First-principles data

* Cd₄Mg₃ZnTe₈ (I4̄m2), at 0.5 gigapascals: DFT-PBE hole effective mass m_h* harmonically averaged over directions 0.250 m0